formula & system & theory & remark & result \\
\hline
wet-etch acid hydrolysis of the Si-C bond of Si(OH)₃-C₆H₅ by H₃O⁺ in water (cluster model of a low-κ film as made or after plasma) & adduct-free direct pathway, 1 M etchant, 3 added explicit waters & ωB97M-V/SMD//B3LYP-D4 & this method missed its lab check; probably too high, as the hydronium must stay beside the bond & gas-phase electronic contribution to the activation free energy at 25 °C 16.1 kJ/mol; continuum solvation contribution to the Gibbs energy of activation at 25 °C 53.0 kJ/mol; ZPE part of the Gibbs barrier (25 °C) 0.9 kJ/mol; thermal enthalpy contribution to the Gibbs free energy of activation at 25 °C -4.2 kJ/mol; −TΔS‡ at 25 °C 64.0 kJ/mol \\
interstitial F atom beneath the IrSi(011) surface with Si termination & b < a < c setting, F coverage 1.3 nm⁻², lowest-energy site 2.15–4.3 Å deep & rev-vdW-DF2 & a whole plane shifted sideways, so it may depend on the slab's size & wavenumber ν̃ of the lowest of three localised fluorine vibrations in a static lattice 254 1/cm; intermediate frequency among the three frozen-host vibrational modes of the fluorine atom 363 1/cm; F vibrational frequency (highest of three modes, frozen lattice) 475 1/cm \\
silicon & substitutional Ir dopant, μ_tot(q = +1) = 0 μB, μ_tot(q = 0) = 1 μB & HSE06 hybrid DFT & such values missed their lab check & 0 K emission peak width (FWHM) for capture of a CBM electron by the +1 charge state 0.11 eV; photoluminescence linewidth at 0 K for recombination of a valence-band hole with the defect in charge state 0 0.11 eV \\
amorphous ternary oxide containing indium and zinc in a mole ratio of 2 to 1 & O atom (of a hydroxyl; neighbours Zn at 2.09 Å (which has 3 O), In at 2.33 Å (6 O), In at 2.35 Å (6 O); H at 0.982 Å; 0.98 Å from the defect) at interstitial H (charge -1; as a hydroxyl; nearest metals Zn at 2.4 Å, Zn at 2.6 Å, In at 2.7 Å, In at 2.8 Å and In at 2.8 Å) & HSE06 on r2SCAN geometries & such values missed their lab check; a learned potential made the glass; it may ionize in a larger cell; metals trap two of the electrons, and in HSE06 such forms are almost never as stable as charge +1 & C_Q (e²qQ/h) of ¹⁷O -5.12 MHz; η (EFG) 0.38 \\
bare monoclinic HfO2(001) & N atom (bonded to 2 H and N, and to Hf of the surface; donating an H bond to O; one of 2 alike) of intact adsorbed N2H4, coverage 0.95 per nm² & PBEsol ΔSCF on r2SCAN+rVV10 geometries & its lab check passed, but had no case like this; the surface is metastable, as it has a lower form & N 1s binding energy (referenced to the vacuum level of the adsorbate-free surface, calibrated to one measured line) 406.96 eV \\
bulk diffusion of Ag in Ir & - & RPBE & the same calculation in r2SCAN missed its lab check & activation energy of diffusion, E_a, with any defect formation energy included 3.78 eV \\
bare Ru(0001) & gain peak (mostly the C-H stretch of CH3 bonded to C; the lower in wavenumber of 2 such) in the infrared difference spectrum (after less before, reacting groups only, field normal to the surface, 20 cm-1 line width) of the step SiH3(NiPr2) → SiH3* + NiPr2*, 1.0 nm² cell & r2SCAN+rVV10 & such values missed their lab check in r2SCAN+rVV10; the product may have lower forms & vibrational frequency in the harmonic approximation 2873 1/cm \\
perovskite SrZrO3 with 1 In for Zr and 1 Nb for Zr in 8 formula units & lowest arrangement found, stress-free, space group P-1, pseudocubic axes a ≤ b ≤ c & DFT (PBEsol) & not checked against measurements & unit cell parameter a 4.071 Å; b 4.081 Å; c lattice parameter 4.091 Å; volume per f.u. 67.97 Å³; average inter-octahedral bond angle at the shared anions 155.3 deg; largest departure of a unit-cell angle from 90° 0.5 deg \\